Relaxed structures from a DFT study of Al on Ge's site in Ge4SeS3 (P-1)

They can include metastable forms and reference structures, such as a clean host or a free molecule. Learned potentials proposed many of the starting structures, and made any amorphous part.

A periodic cell (AlGe31S24Se8, charge -1), relaxed in r2SCAN+rVV10:
64
Lattice="2.3529 -11.3034 -0.0003 -11.5463 -0.0593 -0.0006 -3.515 2.8268 -10.6645" pbc="T T T"
Ge -6.85 -7.433 -9.411
Ge -1.073 -7.361 -9.39
Ge -8.013 -1.802 -9.416
Ge -2.238 -1.761 -9.397
Ge -11.507 1.032 -9.383
Ge -5.681 1.033 -9.365
Ge -4.439 -4.659 -9.278
Ge -10.315 -4.637 -9.346
S -9.241 -7.851 -9.067
S -3.45 -7.846 -9.078
S -10.39 -2.214 -9.071
S -13.885 0.61 -9.058
S -8.075 0.622 -9.067
S -6.853 -5.031 -9.05
S -4.6 -2.231 -9.049
S -12.659 -5.046 -8.895
S -9.731 -5.032 -6.997
S -10.947 0.621 -7.022
S -5.159 0.617 -6.996
Se -6.355 -7.814 -6.917
Se -0.59 -7.768 -6.888
S -3.955 -5.063 -6.931
Se -7.503 -2.16 -6.917
Se -1.727 -2.138 -6.907
Ge -3.835 -7.458 -6.697
Ge -9.608 -7.434 -6.684
Ge -7.366 -4.682 -6.673
Ge -10.793 -1.773 -6.709
Ge -4.992 -1.781 -6.689
Ge -8.578 0.97 -6.699
Ge -2.793 1.001 -6.666
Al -1.63 -4.626 -6.529
Ge -1.849 -6.625 -4.258
Ge -11.198 -3.926 -4.171
Ge -9.925 -9.538 -3.953
Ge -4.082 -9.52 -3.971
Ge -5.382 -3.843 -3.952
Ge -8.852 -1.169 -3.963
Ge -7.702 -6.781 -3.944
Ge -3.132 -1.027 -3.938
Se -10.946 -6.393 -3.8
Se -12.145 -0.752 -3.753
S -7.54 -9.186 -3.659
S -1.733 -9.172 -3.683
Se -5.214 -6.379 -3.728
S -8.683 -3.552 -3.702
S -3.009 -3.436 -3.663
Se -6.343 -0.747 -3.723
S -2.304 -6.266 -1.753
S -0.085 -3.501 -1.678
S -4.596 -9.172 -1.605
S 1.13 -9.11 -1.594
S -8.13 -6.341 -1.581
S -5.815 -3.529 -1.58
S -9.264 -0.718 -1.59
S -3.48 -0.66 -1.555
Ge -8.239 -3.91 -1.36
Ge -6.994 -9.591 -1.313
Ge -1.272 -9.521 -1.343
Ge -4.621 -6.738 -1.27
Ge 1.027 -6.685 -1.285
Ge -2.452 -3.893 -1.331
Ge -11.657 -1.174 -1.272
Ge -5.857 -1.112 -1.225

A periodic cell (AlGe31S24Se8, charge +1), relaxed in r2SCAN+rVV10:
64
Lattice="2.3529 -11.3034 -0.0003 -11.5463 -0.0593 -0.0006 -3.515 2.8268 -10.6645" pbc="T T T"
Ge -1.118 -7.463 -9.545
Ge -6.916 -7.435 -9.4
S -12.598 -5.073 -9.406
Ge -10.135 -4.626 -9.437
Ge -4.567 -4.606 -9.393
Ge -7.976 -1.753 -9.442
Ge -5.725 1.022 -9.376
Ge -2.229 -1.766 -9.307
Ge -11.519 0.987 -9.277
S -3.503 -7.861 -9.143
S -10.337 -2.234 -9.109
S -8.103 0.644 -9.055
S -9.295 -7.883 -9.033
S -6.932 -5 -9.026
S -4.579 -2.196 -9.003
S -13.885 0.583 -8.868
Al -1.7 -4.834 -7.291
S -3.907 -5.13 -7.003
S -9.776 -4.978 -7.028
S -10.944 0.528 -6.96
S -5.232 0.68 -6.959
Se -6.402 -7.813 -6.916
Se -0.739 -7.348 -6.933
Se -7.499 -2.119 -6.925
Ge -3.878 -7.533 -6.753
Se -1.595 -2.456 -6.816
Ge -9.702 -7.355 -6.683
Ge -7.398 -4.631 -6.651
Ge -10.663 -1.887 -6.718
Ge -8.587 0.964 -6.666
Ge -5.008 -1.749 -6.626
Ge -2.957 1.181 -6.539
Ge -9.9 -9.558 -3.957
Ge -4.162 -9.508 -3.965
Ge -7.697 -6.779 -3.963
Ge -8.848 -1.135 -3.963
Ge -1.942 -6.696 -3.908
Ge -11.073 -3.885 -3.936
Ge -5.312 -3.845 -3.927
Ge -3.063 -1.097 -3.942
S -7.532 -9.187 -3.651
S -1.784 -9.103 -3.675
Se -10.956 -6.418 -3.733
Se -5.184 -6.373 -3.747
S -8.696 -3.537 -3.664
Se -12.11 -0.785 -3.729
Se -6.341 -0.73 -3.734
S -2.941 -3.483 -3.631
S -4.622 -9.167 -1.59
S 1.138 -9.153 -1.597
S -8.077 -6.349 -1.609
S -5.799 -3.513 -1.57
S 0.009 -3.505 -1.57
S -9.236 -0.719 -1.585
S -3.488 -0.656 -1.596
S -2.315 -6.307 -1.546
Ge -6.999 -9.602 -1.312
Ge -1.249 -9.545 -1.317
Ge -10.455 -6.782 -1.258
Ge -4.704 -6.745 -1.26
Ge -8.191 -3.927 -1.3
Ge -2.398 -3.876 -1.28
Ge -11.604 -1.149 -1.257
Ge -5.865 -1.093 -1.236

A periodic cell (AlGe31S24Se8, atomic moments summing to 0.4 μB), relaxed in r2SCAN+rVV10:
64
Lattice="2.3529 -11.3034 -0.0003 -11.5463 -0.0593 -0.0006 -3.515 2.8268 -10.6645" pbc="T T T"
Ge -6.857 -7.43 -9.406
Ge -1.091 -7.421 -9.444
Ge -10.25 -4.638 -9.379
Ge -8.014 -1.777 -9.423
Ge -2.234 -1.754 -9.38
Ge -5.699 1.035 -9.369
Ge -4.51 -4.628 -9.337
Ge -11.472 1.002 -9.344
S -9.232 -7.877 -9.065
S -3.464 -7.85 -9.091
S -12.654 -5.055 -9.115
S -10.386 -2.226 -9.082
S -4.604 -2.208 -9.054
S -8.087 0.638 -9.067
S -6.908 -5.012 -9.047
S -13.86 0.607 -9.039
S -3.94 -5.059 -6.974
S -9.779 -5.019 -7.01
S -10.923 0.592 -6.994
S -5.169 0.65 -7.002
Se -6.346 -7.812 -6.92
Se -0.613 -7.701 -6.925
Al -1.666 -4.642 -6.899
Se -1.694 -2.19 -6.884
Se -7.51 -2.148 -6.928
Ge -3.828 -7.463 -6.711
Ge -9.635 -7.42 -6.699
Ge -7.406 -4.67 -6.676
Ge -10.74 -1.81 -6.703
Ge -5.003 -1.752 -6.688
Ge -8.552 0.967 -6.693
Ge -2.812 1.053 -6.671
Ge -9.921 -9.544 -3.96
Ge -4.152 -9.502 -3.973
Ge -1.917 -6.699 -4.004
Ge -11.128 -3.89 -4.006
Ge -5.336 -3.847 -3.956
Ge -8.875 -1.133 -3.96
Ge -7.697 -6.781 -3.947
Ge -3.1 -1.083 -3.948
Se -10.955 -6.407 -3.752
S -7.546 -9.185 -3.653
S -1.78 -9.125 -3.691
Se -5.191 -6.373 -3.73
S -8.732 -3.535 -3.679
Se -12.134 -0.763 -3.733
Se -6.362 -0.726 -3.739
S -2.965 -3.485 -3.649
S -4.613 -9.175 -1.596
S 1.135 -9.138 -1.599
S -8.09 -6.342 -1.584
S -2.306 -6.301 -1.613
S -5.811 -3.516 -1.59
S -0.031 -3.507 -1.612
S -9.246 -0.705 -1.586
S -3.491 -0.649 -1.581
Ge -7.003 -9.587 -1.304
Ge -1.262 -9.527 -1.334
Ge -10.474 -6.773 -1.264
Ge -4.672 -6.753 -1.251
Ge -8.208 -3.918 -1.322
Ge -2.422 -3.887 -1.302
Ge -11.626 -1.155 -1.254
Ge -5.867 -1.095 -1.249

A periodic cell (AlGe31S24Se8, charge -1), relaxed in r2SCAN+rVV10:
64
Lattice="2.3529 -11.3034 -0.0003 -11.5463 -0.0593 -0.0006 -3.515 2.8268 -10.6645" pbc="T T T"
Al -1.192 -7.292 -9.665
Ge -6.822 -7.432 -9.476
Ge -2.258 -1.772 -9.483
Ge -10.274 -4.607 -9.383
Ge -4.508 -4.626 -9.384
Ge -8.025 -1.787 -9.431
Ge -11.457 1.018 -9.416
Ge -5.706 1.021 -9.39
S -9.189 -7.853 -9.143
S -3.45 -7.865 -9.146
S -12.661 -5.03 -9.15
S -6.893 -5.017 -9.077
S -10.395 -2.202 -9.066
S -4.621 -2.209 -9.087
S -13.869 0.595 -9.138
S -8.096 0.627 -9.076
Se -0.566 -7.771 -7.188
Se -6.334 -7.811 -6.956
S -9.758 -5.04 -7.029
S -3.953 -5.041 -7.038
Se -1.754 -2.111 -6.957
S -10.962 0.637 -7.035
S -5.165 0.639 -7.024
Se -7.511 -2.154 -6.933
Ge -9.649 -7.451 -6.758
Ge -3.801 -7.448 -6.768
Ge -1.577 -4.656 -6.766
Ge -2.794 1.053 -6.756
Ge -7.386 -4.682 -6.705
Ge -10.813 -1.755 -6.692
Ge -5.001 -1.761 -6.704
Ge -8.587 0.983 -6.705
Ge -1.912 -6.772 -4.008
Ge -9.935 -9.561 -3.912
Ge -4.152 -9.51 -3.938
Ge -7.705 -6.835 -3.92
Ge -11.137 -3.871 -3.913
Ge -5.279 -3.882 -3.943
Ge -8.927 -1.079 -3.896
Ge -3.02 -1.095 -3.915
Se -10.948 -6.43 -3.837
S -1.745 -9.175 -3.727
Se -5.181 -6.412 -3.731
S -8.742 -3.486 -3.671
Se -6.39 -0.736 -3.737
S -2.904 -3.511 -3.638
S -7.597 -9.194 -3.486
Se -12.106 -0.736 -3.528
S -4.508 -9.195 -1.582
S 1.063 -9.068 -1.573
S -2.276 -6.37 -1.624
S -8.137 -6.302 -1.59
S 0.035 -3.63 -1.57
S -5.799 -3.529 -1.596
S -3.52 -0.656 -1.574
S -9.217 -0.7 -1.467
Ge -1.327 -9.513 -1.348
Ge -4.639 -6.82 -1.252
Ge 0.994 -6.619 -1.316
Ge -2.317 -3.95 -1.29
Ge -8.207 -3.898 -1.331
Ge -5.87 -1.103 -1.257
Ge -7.06 -9.676 -1.019
Ge -11.505 -0.987 -0.85

A periodic cell (AlGe31S24Se8, charge +1), relaxed in r2SCAN+rVV10 with forces of up to 0.15 eV/Å left:
64
Lattice="2.3529 -11.3034 -0.0003 -11.5463 -0.0593 -0.0006 -3.515 2.8268 -10.6645" pbc="T T T"
Al -1.542 -7 -9.801
Ge -6.79 -7.459 -9.428
Ge -10.291 -4.625 -9.405
Ge -4.557 -4.579 -9.364
Ge -7.981 -1.822 -9.401
Ge -2.212 -1.787 -9.418
Ge -5.678 1.017 -9.407
Ge -11.354 0.937 -9.324
S -3.569 -7.848 -9.172
S -12.732 -4.89 -9.162
S -9.121 -7.935 -9.105
S -6.92 -5.032 -9.066
S -10.365 -2.227 -9.084
S -4.615 -2.172 -9.075
S -13.769 0.549 -9.124
S -8.049 0.597 -9.084
Se -0.599 -7.742 -7.579
S -9.787 -5.069 -7.061
S -5.135 0.659 -7.061
S -4.008 -5.005 -7.011
S -10.868 0.568 -6.959
Se -6.322 -7.832 -6.925
Se -7.502 -2.176 -6.906
Se -1.742 -2.096 -6.911
Ge -9.747 -7.465 -6.824
Ge -2.781 1.131 -6.843
Ge -3.813 -7.403 -6.733
Ge -7.405 -4.717 -6.704
Ge -1.636 -4.64 -6.721
Ge -10.754 -1.837 -6.701
Ge -4.977 -1.748 -6.709
Ge -8.49 0.952 -6.709
Ge -5.305 -3.867 -3.97
Ge -8.812 -1.176 -4.018
Ge -3.052 -1.065 -3.964
Ge -4.193 -9.518 -3.914
Ge -7.713 -6.812 -3.913
Ge -1.969 -6.7 -3.887
Ge -11.078 -3.901 -3.926
Ge -9.876 -9.574 -3.834
Se -10.983 -6.438 -3.701
Se -5.191 -6.406 -3.731
S -8.697 -3.571 -3.656
S -2.926 -3.471 -3.661
Se -6.319 -0.74 -3.738
S -1.825 -9.098 -3.615
Se -12.085 -0.77 -3.617
S -7.532 -9.21 -3.502
S -8.086 -6.349 -1.559
S -5.763 -3.541 -1.601
S -9.159 -0.784 -1.607
S -3.487 -0.65 -1.596
S -4.678 -9.183 -1.516
S -2.351 -6.276 -1.534
S -0.015 -3.464 -1.524
S 1.134 -9.132 -1.378
Ge -8.153 -3.924 -1.289
Ge -2.442 -3.844 -1.288
Ge -6.995 -9.734 -1.189
Ge -1.338 -9.565 -1.24
Ge -10.462 -6.694 -1.192
Ge -4.739 -6.726 -1.22
Ge -11.494 -1.143 -1.164
Ge -5.844 -1.128 -1.243

A periodic cell (AlGe31S24Se8, atomic moments summing to 0.5 μB), relaxed in r2SCAN+rVV10:
64
Lattice="2.3529 -11.3034 -0.0003 -11.5463 -0.0593 -0.0006 -3.515 2.8268 -10.6645" pbc="T T T"
Al -1.327 -7.18 -9.749
Ge -6.801 -7.448 -9.436
Ge -10.285 -4.63 -9.396
Ge -4.525 -4.607 -9.371
Ge -7.997 -1.801 -9.414
Ge -2.221 -1.776 -9.432
Ge -11.402 0.974 -9.364
Ge -5.684 1.025 -9.399
S -3.489 -7.858 -9.16
S -12.694 -4.977 -9.163
S -9.149 -7.904 -9.106
S -6.905 -5.023 -9.072
S -10.377 -2.223 -9.086
S -4.612 -2.191 -9.087
S -13.81 0.573 -9.115
S -8.063 0.618 -9.088
Se -0.581 -7.769 -7.343
S -9.773 -5.044 -7.041
S -3.966 -5.022 -7.024
S -10.894 0.598 -6.999
S -5.149 0.65 -7.044
Se -6.311 -7.83 -6.938
Se -7.506 -2.168 -6.923
Se -1.737 -2.121 -6.928
Ge -9.689 -7.45 -6.773
Ge -3.79 -7.422 -6.753
Ge -1.589 -4.666 -6.753
Ge -2.784 1.074 -6.783
Ge -7.398 -4.703 -6.709
Ge -10.77 -1.805 -6.711
Ge -4.987 -1.751 -6.717
Ge -8.519 0.958 -6.711
Ge -5.291 -3.866 -3.956
Ge -8.866 -1.129 -3.957
Ge -9.917 -9.555 -3.87
Ge -4.173 -9.508 -3.936
Ge -7.706 -6.81 -3.916
Ge -1.948 -6.729 -3.919
Ge -11.106 -3.876 -3.909
Ge -3.039 -1.097 -3.942
S -1.793 -9.132 -3.656
Se -10.97 -6.422 -3.743
Se -5.183 -6.399 -3.73
S -8.721 -3.533 -3.658
Se -6.352 -0.729 -3.734
S -2.915 -3.502 -3.637
Se -12.093 -0.751 -3.602
S -7.566 -9.198 -3.518
S -4.614 -9.191 -1.556
S -8.102 -6.331 -1.567
S -2.315 -6.311 -1.555
S -5.78 -3.538 -1.595
S -9.199 -0.733 -1.553
S -3.494 -0.656 -1.584
S 1.091 -9.104 -1.475
S 0.01 -3.51 -1.524
Ge -1.332 -9.548 -1.28
Ge -8.179 -3.912 -1.305
Ge -2.39 -3.886 -1.271
Ge -5.857 -1.118 -1.25
Ge -7.02 -9.669 -1.155
Ge -4.697 -6.77 -1.235
Ge -10.493 -6.701 -1.237
Ge -11.537 -1.099 -1.085

A periodic cell (AlGe31S24Se8, charge -1), relaxed in r2SCAN+rVV10 with forces of up to 0.10 eV/Å left:
64
Lattice="2.3529 -11.3034 -0.0003 -11.5463 -0.0593 -0.0006 -3.515 2.8268 -10.6645" pbc="T T T"
Ge -6.757 -7.278 -9.828
Ge -4.603 -4.715 -9.69
Ge -12.534 -7.512 -9.36
Ge -10.272 -4.654 -9.353
Ge -8.007 -1.793 -9.399
Ge -2.331 -1.716 -9.435
Ge -11.513 1.085 -9.379
Ge -5.622 0.962 -9.316
S -6.921 -4.977 -9.202
S -9.354 -7.856 -9.109
S -3.368 -7.911 -9.084
S -12.64 -5.069 -9.078
S -10.393 -2.221 -9.089
S -4.678 -2.078 -9.123
S -13.899 0.636 -9.056
S -8.047 0.608 -9.077
S -4.005 -5.064 -7.18
Se -6.32 -7.771 -7.14
S -9.709 -5.069 -7.017
S -10.946 0.633 -7.03
Se -0.589 -7.756 -6.855
Se -7.522 -2.176 -6.92
Se -1.79 -2.12 -6.947
S -5.162 0.632 -6.943
Ge -9.579 -7.486 -6.765
Ge -7.324 -4.717 -6.773
Ge -4.991 -1.796 -6.77
Ge -3.844 -7.422 -6.749
Ge -1.686 -4.663 -6.743
Ge -10.817 -1.77 -6.743
Ge -2.789 1.015 -6.674
Ge -8.57 1.056 -6.741
Ge -7.683 -6.782 -3.967
Ge -11.105 -3.886 -3.966
Ge -5.306 -3.882 -3.969
Ge -8.879 -1.105 -3.955
Ge -9.953 -9.519 -3.903
Ge -4.112 -9.506 -3.907
Ge -1.926 -6.776 -3.899
Ge -3.115 -1.081 -3.912
Se -10.957 -6.411 -3.726
Se -5.171 -6.407 -3.723
S -8.734 -3.509 -3.652
Se -12.149 -0.746 -3.716
Se -6.363 -0.733 -3.727
S -7.565 -9.164 -3.623
S -2.95 -3.493 -3.634
S -1.788 -9.138 -3.421
S -8.076 -6.336 -1.59
S -5.805 -3.536 -1.6
S -0.029 -3.477 -1.589
S -9.273 -0.692 -1.575
S -4.646 -9.17 -1.522
S 1.13 -9.113 -1.53
S -2.305 -6.295 -1.532
S -3.509 -0.676 -1.536
Ge -8.195 -3.922 -1.287
Ge -7.036 -9.582 -1.233
Ge -10.448 -6.756 -1.231
Ge -4.697 -6.731 -1.205
Ge -2.413 -3.871 -1.248
Ge -11.644 -1.12 -1.226
Ge -5.875 -1.132 -1.238
Al -1.158 -9.632 -1.129

A periodic cell (AlGe31S24Se8, charge +1), relaxed in r2SCAN+rVV10:
64
Lattice="2.3529 -11.3034 -0.0003 -11.5463 -0.0593 -0.0006 -3.515 2.8268 -10.6645" pbc="T T T"
Ge -6.848 -7.42 -9.387
Ge -1.076 -7.415 -9.435
Ge -10.289 -4.62 -9.364
Ge -13.758 -1.837 -9.418
Ge -8.079 -1.775 -9.408
Ge -11.473 1.037 -9.379
Ge -5.831 1.059 -9.433
Ge -4.486 -4.698 -9.305
S -3.461 -7.866 -9.105
S -9.221 -7.836 -9.085
S -12.683 -5.056 -9.089
S -4.606 -2.263 -9.126
S -10.441 -2.199 -9.071
S -13.856 0.602 -9.111
S -8.148 0.665 -9.062
S -6.899 -5.011 -9.003
S -5.177 0.587 -7.176
Se -0.574 -7.778 -6.967
S -9.79 -5.01 -7.003
S -3.964 -5.039 -6.96
S -10.972 0.618 -7.006
Se -6.368 -7.783 -6.908
Se -7.55 -2.13 -6.926
Se -1.777 -2.128 -6.901
Ge -5.04 -1.787 -6.762
Ge -2.803 0.985 -6.77
Ge -9.618 -7.414 -6.717
Ge -3.847 -7.446 -6.708
Ge -1.581 -4.654 -6.715
Ge -10.815 -1.784 -6.699
Ge -8.609 0.997 -6.678
Ge -7.42 -4.647 -6.644
Ge -4.307 -9.54 -4.091
S -1.852 -9.189 -4.106
Ge -9.885 -9.513 -4.028
Ge -1.883 -6.75 -3.972
Ge -8.954 -1.123 -3.97
Ge -7.584 -6.73 -3.916
Ge -11.15 -3.856 -3.933
Se -10.903 -6.375 -3.781
Ge -5.22 -3.846 -3.834
Ge -3.137 -1.085 -3.837
Se -6.441 -0.741 -3.812
S -7.533 -9.157 -3.655
Se -12.185 -0.726 -3.69
Se -5.048 -6.378 -3.631
S -8.779 -3.498 -3.632
S -2.912 -3.415 -3.292
Al -1.204 -9.324 -1.958
S -4.633 -9.298 -1.665
S 1.044 -9.05 -1.654
S -8.028 -6.316 -1.566
S -9.28 -0.675 -1.583
S -2.036 -7.151 -1.524
S -5.841 -3.418 -1.539
S 0.027 -3.426 -1.488
S -3.684 -0.277 -1.515
Ge -7.015 -9.582 -1.298
Ge -10.421 -6.699 -1.285
Ge -8.196 -3.89 -1.269
Ge -6.033 -0.951 -1.294
Ge -4.465 -6.957 -1.174
Ge -11.626 -1.059 -1.191
Ge -2.214 -3.838 -0.899

A periodic cell (AlGe31S24Se8, atomic moments summing to 0.5 μB), relaxed in r2SCAN+rVV10 with forces of up to 0.11 eV/Å left:
64
Lattice="2.3529 -11.3034 -0.0003 -11.5463 -0.0593 -0.0006 -3.515 2.8268 -10.6645" pbc="T T T"
Ge -6.818 -7.346 -9.586
Ge -4.576 -4.64 -9.492
Ge -12.569 -7.479 -9.424
Ge -10.287 -4.64 -9.36
Ge -8.023 -1.785 -9.424
Ge -2.251 -1.766 -9.439
Ge -11.452 1.024 -9.392
Ge -5.662 0.996 -9.368
S -9.221 -7.859 -9.134
S -3.406 -7.869 -9.146
S -12.666 -5.061 -9.068
S -6.941 -4.98 -9.11
S -10.399 -2.215 -9.083
S -4.629 -2.184 -9.129
S -13.846 0.599 -9.097
S -8.067 0.63 -9.082
Se -6.327 -7.781 -7.06
S -4.008 -5.034 -7.111
S -9.753 -5.053 -7.011
S -10.932 0.627 -7.03
S -5.14 0.628 -7.009
Se -0.551 -7.79 -6.919
Se -7.525 -2.14 -6.93
Se -1.766 -2.127 -6.937
Ge -9.573 -7.46 -6.755
Ge -3.834 -7.416 -6.773
Ge -5.002 -1.784 -6.75
Ge -7.379 -4.669 -6.713
Ge -1.654 -4.659 -6.718
Ge -10.795 -1.777 -6.723
Ge -8.556 1.015 -6.732
Ge -2.759 0.989 -6.729
Ge -7.735 -6.754 -3.952
Ge -11.111 -3.894 -3.966
Ge -5.332 -3.851 -3.971
Ge -8.874 -1.099 -3.956
Ge -9.96 -9.537 -3.92
Ge -4.104 -9.501 -3.909
Ge -1.93 -6.787 -3.889
Ge -3.102 -1.089 -3.929
Se -5.216 -6.377 -3.758
Se -10.971 -6.423 -3.72
S -8.734 -3.508 -3.668
S -2.956 -3.496 -3.654
Se -12.138 -0.759 -3.721
Se -6.358 -0.721 -3.72
S -7.586 -9.148 -3.648
S -1.778 -9.146 -3.393
S -4.683 -9.142 -1.575
S -8.103 -6.322 -1.58
S -2.345 -6.291 -1.554
S -5.817 -3.515 -1.597
S -0.028 -3.494 -1.594
S -9.263 -0.685 -1.585
S 1.151 -9.117 -1.521
S -3.495 -0.712 -1.526
Ge -7.052 -9.563 -1.278
Ge -4.735 -6.714 -1.257
Ge -8.212 -3.9 -1.308
Ge -2.43 -3.875 -1.284
Al -1.076 -9.713 -1.184
Ge -10.472 -6.752 -1.225
Ge -11.623 -1.141 -1.228
Ge -5.879 -1.113 -1.231

A periodic cell (AlGe31S24Se8, charge +1), relaxed in r2SCAN+rVV10:
64
Lattice="2.3529 -11.3034 -0.0003 -11.5463 -0.0593 -0.0006 -3.515 2.8268 -10.6645" pbc="T T T"
Ge -1.141 -7.37 -9.565
S -3.615 -7.741 -9.528
Ge -6.891 -7.395 -9.46
Ge -8.087 -1.776 -9.467
Ge -2.277 -1.79 -9.468
Ge -5.799 1.062 -9.549
Ge -10.359 -4.643 -9.374
Ge -4.597 -4.608 -9.363
Ge -11.481 0.997 -9.411
S -13.871 0.566 -9.154
S -8.165 0.643 -9.152
S -9.26 -7.88 -9.131
S -12.749 -5.045 -9.103
S -7.009 -4.982 -9.1
S -10.453 -2.223 -9.125
S -4.661 -2.18 -9.143
S -5.253 0.749 -7.169
Se -6.472 -7.788 -6.965
Se -0.731 -7.797 -7.039
S -9.855 -5.046 -7.025
S -4.114 -4.904 -6.985
Se -7.58 -2.126 -6.979
Se -1.784 -2.148 -6.961
S -10.965 0.593 -7.048
Ge -9.752 -7.461 -6.763
Ge -10.817 -1.815 -6.756
Ge -5.087 -1.658 -6.799
Ge -8.589 0.986 -6.757
Ge -2.882 1.008 -6.823
Ge -7.477 -4.656 -6.724
Ge -1.704 -4.67 -6.711
Ge -4.137 -7.195 -6.159
Ge -9.812 -9.61 -4.098
Ge -5.302 -3.855 -4.059
Ge -3.017 -1.241 -4.119
Ge -7.739 -6.808 -4.023
Ge -11.132 -3.934 -4.02
Ge -8.88 -1.103 -4.017
Ge -3.914 -9.54 -3.789
Se -5.213 -6.387 -3.792
Se -12.066 -0.837 -3.814
Se -6.347 -0.736 -3.771
S -7.448 -9.201 -3.738
Ge -1.851 -6.981 -3.747
Se -10.952 -6.469 -3.741
S -2.906 -3.645 -3.742
S -8.754 -3.523 -3.738
S -1.626 -9.293 -3.023
S 1.429 -9.179 -1.66
S -5.834 -3.563 -1.682
S -3.424 -1.003 -1.671
S -8.061 -6.345 -1.647
S -0.035 -3.536 -1.639
S -9.244 -0.711 -1.635
S -4.639 -9.188 -1.544
S -2.296 -6.359 -1.491
Ge -8.224 -3.926 -1.386
Ge -7.039 -9.591 -1.334
Ge -10.402 -6.814 -1.253
Ge -2.435 -3.915 -1.332
Ge -11.595 -1.193 -1.303
Ge -5.85 -1.179 -1.286
Ge -4.65 -6.791 -1.161
Al -0.524 -10.187 -1.148

A periodic cell (AlGe31S24Se8, atomic moments summing to 0.5 μB), relaxed in r2SCAN+rVV10:
64
Lattice="2.3529 -11.3034 -0.0003 -11.5463 -0.0593 -0.0006 -3.515 2.8268 -10.6645" pbc="T T T"
Ge -6.817 -7.369 -9.528
Ge -4.552 -4.665 -9.466
Ge -1.048 -7.404 -9.404
Ge -10.294 -4.635 -9.353
Ge -8.026 -1.773 -9.41
Ge -2.263 -1.762 -9.432
Ge -11.467 1.029 -9.383
Ge -5.668 1.017 -9.347
S -9.22 -7.85 -9.119
S -3.42 -7.862 -9.091
S -12.674 -5.046 -9.054
S -6.93 -4.986 -9.092
S -10.405 -2.212 -9.082
S -4.637 -2.201 -9.128
S -13.858 0.608 -9.091
S -8.072 0.641 -9.072
S -4.004 -5.029 -7.075
Se -6.335 -7.791 -7.012
S -9.75 -5.041 -7.005
S -10.943 0.633 -7.019
S -5.142 0.632 -6.998
Se -0.553 -7.781 -6.916
Se -7.522 -2.148 -6.927
Se -1.769 -2.119 -6.931
Ge -9.581 -7.445 -6.741
Ge -3.834 -7.412 -6.728
Ge -7.376 -4.675 -6.703
Ge -1.647 -4.65 -6.7
Ge -10.798 -1.772 -6.72
Ge -4.999 -1.781 -6.75
Ge -8.567 1.001 -6.715
Ge -2.764 0.996 -6.717
Ge -11.11 -3.879 -3.971
Ge -5.314 -3.857 -3.961
Ge -8.879 -1.12 -3.959
Ge -9.94 -9.538 -3.943
Ge -4.182 -9.506 -3.945
Ge -7.716 -6.771 -3.941
Ge -1.951 -6.726 -3.926
Ge -3.096 -1.106 -3.935
Se -10.979 -6.404 -3.747
Se -5.2 -6.383 -3.722
S -8.733 -3.523 -3.671
Se -12.14 -0.754 -3.704
Se -6.371 -0.722 -3.73
S -7.572 -9.17 -3.633
S -2.943 -3.51 -3.631
S -1.828 -9.117 -3.544
S -4.649 -9.167 -1.574
S 1.097 -9.101 -1.561
S -8.118 -6.328 -1.576
S -2.313 -6.328 -1.558
S -5.819 -3.511 -1.594
S -0.011 -3.507 -1.587
S -9.25 -0.698 -1.579
S -3.511 -0.65 -1.549
Al -1.158 -9.636 -1.361
Ge -7.025 -9.582 -1.258
Ge -10.496 -6.741 -1.261
Ge -8.213 -3.904 -1.31
Ge -2.402 -3.906 -1.257
Ge -4.7 -6.747 -1.223
Ge -11.614 -1.152 -1.211
Ge -5.888 -1.103 -1.245

A periodic cell (AlGe31S24Se8, charge -1), relaxed in r2SCAN+rVV10 with forces of up to 0.11 eV/Å left:
64
Lattice="2.3529 -11.3034 -0.0003 -11.5463 -0.0593 -0.0006 -3.515 2.8268 -10.6645" pbc="T T T"
Ge -6.685 -7.154 -10.089
Ge -4.549 -4.635 -9.535
Ge -1.035 -7.459 -9.362
Ge -10.296 -4.656 -9.353
Ge -8.047 -1.768 -9.428
Ge -2.299 -1.723 -9.427
Ge -11.556 1.117 -9.378
Ge -5.706 1.002 -9.342
S -6.888 -4.931 -9.221
S -9.458 -7.865 -9.114
S -3.437 -7.894 -9.073
S -12.668 -5.069 -9.077
S -10.419 -2.219 -9.095
S -4.646 -2.135 -9.12
S -13.935 0.608 -9.059
S -8.11 0.628 -9.093
Se -6.38 -7.771 -7.16
S -4.011 -5.048 -7.102
S -9.741 -5.073 -7.026
Se -7.532 -2.197 -6.956
S -10.983 0.643 -7.03
S -5.213 0.615 -6.974
Se -0.664 -7.771 -6.85
Se -1.778 -2.126 -6.945
Ge -9.64 -7.505 -6.798
Ge -7.36 -4.749 -6.791
Ge -5.024 -1.798 -6.759
Ge -3.932 -7.441 -6.729
Ge -1.667 -4.667 -6.732
Ge -10.818 -1.751 -6.743
Ge -2.846 1.008 -6.684
Ge -8.612 1.082 -6.738
Ge -7.7 -6.788 -3.988
Ge -11.115 -3.873 -3.984
Ge -5.332 -3.875 -3.986
Ge -8.893 -1.106 -3.974
Ge -9.956 -9.507 -3.913
Ge -4.131 -9.512 -3.928
Ge -1.939 -6.75 -3.934
Ge -3.131 -1.079 -3.948
Se -10.974 -6.392 -3.732
Se -5.187 -6.405 -3.734
S -8.743 -3.51 -3.673
S -2.968 -3.49 -3.666
Se -12.166 -0.731 -3.714
Se -6.382 -0.732 -3.74
S -7.573 -9.165 -3.606
S -1.807 -9.127 -3.478
S -8.1 -6.325 -1.605
S -2.328 -6.273 -1.574
S -5.815 -3.54 -1.612
S -0.045 -3.481 -1.603
S -9.285 -0.695 -1.586
S -3.516 -0.684 -1.572
S -4.643 -9.168 -1.512
S 1.102 -9.101 -1.522
Ge -8.21 -3.911 -1.302
Ge -2.437 -3.857 -1.291
Ge -7.045 -9.591 -1.21
Al -1.175 -9.635 -1.214
Ge -10.465 -6.741 -1.235
Ge -4.703 -6.707 -1.216
Ge -11.652 -1.13 -1.226
Ge -5.885 -1.133 -1.243
